Calculated properties

compound, symmetry, method, mean distance from the Mo site to its 8 nearest neighbours [Å]
MoPt2Se4STe, Cm, r²SCAN, 2.735